First-principles data

Crystal  Symmetry  Case  Method  N↑ − N↓ in the atom's Voronoi cell [electrons]
monoclinic HfO2  P21/c  Ba on Hf's site next to W on Hf's site, charge -1, spin 1/2, about C1 symmetry, nucleus: Hf with 7 O at 2.06 to 2.19 Å, 3.24 Å from the atom with the most spin  r2SCAN on HSE06 geometries  0.005